formula  space group  method  surface energy [J m⁻²]
ordered Cd0.2Zn0.8Te(100) surface  I-4, No. 82  r2SCAN  0.39